First-principles data

Zr4N5(001) surface (space group C2/m), 13.6 Å film by PET-MAD-S 1.6 (machine-learned potential) → surface energy 1.44 J/m2
Ir2CoPt(110) surface (space group P4mm), 5.7 Å film by vdW-DF2 → work function 5.66 eV